Calculated properties

[r2SCAN] magnesium sulphide (No. 62): magnetic moment = 0.00 μB/atom
[r2SCAN] Hf2 N5 Y3 (No. 12): formation energy = -1.98 eV/atom